bare, unpassivated (001) surface of the monoclinic polymorph of HfO2, surface Hf atom (bonded to 6 O, and to Cl of the adsorbate; 1.1 Å below the adsorbate-free surface's top heavy atom; one of 2 alike) beside intact adsorbed Si2Cl6, surface concentration Γ = 0.95 nm⁻²
functional: PBEsol ΔSCF on r2SCAN+rVV10 geometries
remark: its lab check passed, but had no case like this; the surface is metastable, as it has a lower form; at best metastable, as a reacted form is lower; less sure for a transition metal in a compound
Hf 4f7/2 CLS relative to the substrate component: 0.21 eV